Calculated properties

According to ωB97M-V//ωB97X-D3(BJ), the gas-phase dissociation TaCl3(NMe2)⁺ → TaCl2(NMe2)⁺ + Cl (remark: not checked against measurements) has a D(0 K) of 4.62 eV.